Computed values

F-43m AlAs host with carbon incorporated at 1.56% of the aluminum lattice positions (3.4×10²⁰ cm⁻³), without spin-orbit coupling, periodic arrangement of neutral dopant atoms, undoped bulk r2SCAN cell dimensions
functional: LAK on r²SCAN geometries
remark: not checked against measurements
share of the conduction band edge on C: 3.6 %
spin splitting of the conduction band edge (minority minus majority): 0.026 eV